Crystal & Space group & observed & Functional & Bulk modulus [GPa] \\
\hline
Ti39PdN40 & I4, no. 79 & - & DFT-r2SCAN & 283 \\
PbZrO3 & R-3 & PbZrO3 (orthorhombic (I), Pbam): bulk modulus 154 GPa (K0' fixed at 4, Birch-Murnaghan fit, X-ray diffraction) & DFT-r2SCAN & 36 \\